Computed values

formula & space group & case & functional & computed smallest direct gap [eV] \\
\hline
ScInGaN3 & P3m1, no. 156 & - & GW (G0W0 from PBEsol) & 2.620 \\
Ba2ZrHfO6 & P4/mmm, no. 123 & - & r2SCAN0 & 6.027 \\
Li2Co3NbO8 & R-3m, no. 166 & - & r2SCANh & 2.870 \\
LiCrTiO4 & Imma & +1.6% biaxial strain in the (010) plane & PBEsol & 0.989 \\